Crystal	Symmetry	Case	Functional	Remark	Result
SrAl₂As₂	P6₃/mmc	-	r2SCAN	-	lattice constant a 4.036 Å; length of lattice vector c 17.56 Å; calculated density 3.906 g cm⁻³; average nearest-neighbor distance 2.658 Å; shortest interatomic distance 2.539 Å
BeZn3Se4	I-42m	(100) surface, 13.8 Å film	HSEsol	-	calculated Eg^dir 1.879 eV
TaNbW₂Se₈	P3m1	In substituting for W (InW) (site 2 of 2), 1 in 8	r2SCAN+SOC	doubtful: the cells may differ in a second way, such as a distortion that only some of them made, so their differences needn't come from the stated change	D(E) averaged from about 0.4 eV below to about 0.4 eV above EF 0.462 states/eV per atom
InAlS₃	C2/m	free-standing 2D crystal, 1 layer	optPBE-vdW	-	valence band maximum below the vacuum level 7.04 eV